Computed values

Within HSEsol, orthorhombic ordered Mg0.125Zn0.875O (Amm2) is found to have a calculated max. energy gap near E_F of 2.567 eV and a calculated energy separation between the highest filled and lowest empty states of 2.567 eV.
Within GGA-PBEsol, monoclinic AgAl3 (C2/m) is found to have a calculated band-gap energy of 0.00 eV.